Formula  Case  Theory  d(H_ads–Ir_surf), shortest [Å]
hydrogen atom adsorbed on Al/Ir-terminated IrAl (110) with a prior H coverage of 7.8 per nm²  surface cell area 1.02 nm²  rev-vdW-DF2  1.63